Task: estimate the DFT (r2SCAN) result for CaMg2H6 (P4/mmm) (fixed SrMg2H6 cell).
Answer: frequency of the lowest Γ-point optical mode (negative values denote imaginary frequencies) 111.5 cm-1